DFT results

Task: estimate the PET-OMat-S+D3(BJ) (machine-learned potential) result for neutral Ga_{i} in ScGaO3 (R3, no. 146) (40-atom supercell, referenced to the pure elements).
Answer: formation enthalpy 2.7 eV

Q: What does PBEsol give for a (1 0 0) slab of Ag2SnS2Se (Cmc21, no. 36) (film thickness 18.3 Å)?
A: The electron affinity χ is 4.7 eV.

Task: estimate the PBEsol result for a (1 1 0) slab of NbW2Mo (Fm-3m, no. 225) (film thickness 4.5 Å).
Answer: surface energy σ 3.1 J/m²

Task: estimate the rigid-ion Morse (force field) result for Zn4Si3GeO12 (P-1).
Answer: S-wave velocity of the polycrystalline material 4.500 km s⁻¹ and Debye temperature derived from elastic moduli 725.2 K

Task: estimate the HISS+SOC result for a (1 1 0) slab of BaAgSbSe3 (P21/m, no. 11) (film thickness 11.3 Å).
Answer: electron affinity χ 3.0 eV

Q: What does r2SCAN+rVV10 give for Bi_{Te} in Cd4Se3Te (Pc, no. 7) (1 out of 4)?
A: The computed maximum bandgap in the neighbourhood of the Fermi energy is 0.279 eV and the computed E_gap (HOMO-LUMO) is 0.279 eV.

Q: What does HSE06 give for Ag substituting for Mg in Mg4Bi3 (I-43d) (6.25% Ag)?
A: The density of states within about 0.4 eV of the Fermi energy is 0.205 states/eV per atom.

Q: What does r2SCAN+SOC give for a (1 1 0) slab of TaAu5 (P4/mmm, no. 123) (film thickness 4.1 Å)?
A: The vacuum work function is 4.9 eV.